CaAu₄Zn₂ (I4/mmm) / r2SCAN meta-GGA / Ca 3d partial density of states at the Fermi level per eV per Ca atom 0.33 / Au 5d partial density of states at the Fermi level per eV per Au atom 0.053 / Zn 3d partial density of states at the Fermi level per eV per Zn atom 0.006
Y₂RuZn₂ (C2/m) / r2SCAN meta-GGA / Y 4d partial density of states at the Fermi level per eV per Y atom 0.90 / Ru 4d partial density of states at the Fermi level per eV per Ru atom 0.64 / Zn 3d partial density of states at the Fermi level per eV per Zn atom 0.013
Cr2MnGaN (Pmm2) / r2SCAN meta-GGA / Cr 3d partial density of states at the Fermi level per eV per Cr atom 0.77 / Mn 3d partial density of states at the Fermi level per eV per Mn atom 0.57 / Ga 4s partial density of states at the Fermi level per eV per Ga atom 0.14 / Ga 4p partial density of states at the Fermi level per eV per Ga atom 0.38 / N 2p partial density of states at the Fermi level per eV per N atom 0.071
Mg7Zn3 (P63mc) / r2SCAN meta-GGA / Zn 3d partial density of states at the Fermi level per eV per Zn atom 0.004
NiZnGa (Pmmm) / r2SCAN meta-GGA / Ni 3d partial density of states at the Fermi level per eV per Ni atom 0.48 / Zn 3d partial density of states at the Fermi level per eV per Zn atom 0.007 / Ga 4s partial density of states at the Fermi level per eV per Ga atom 0.029 / Ga 4p partial density of states at the Fermi level per eV per Ga atom 0.34
Sr₃ZnAl₃Ge₂ (P6̄2m) / r2SCAN meta-GGA / Sr 4d partial density of states at the Fermi level per eV per Sr atom 0.28 / Zn 3d partial density of states at the Fermi level per eV per Zn atom 0.021 / Al 3p partial density of states at the Fermi level per eV per Al atom 0.35 / Ge 4s partial density of states at the Fermi level per eV per Ge atom 0.045 / Ge 4p partial density of states at the Fermi level per eV per Ge atom 0.26
Ta₂NiB₂ (Immm) / r2SCAN meta-GGA / Ta 5d partial density of states at the Fermi level per eV per Ta atom 0.53 / Ni 3d partial density of states at the Fermi level per eV per Ni atom 0.70 / B 2p partial density of states at the Fermi level per eV per B atom 0.14
Y₂Mg₃Ag₂ (C2/m) / r2SCAN meta-GGA / Y 4d partial density of states at the Fermi level per eV per Y atom 1.36 / Ag 4d partial density of states at the Fermi level per eV per Ag atom 0.050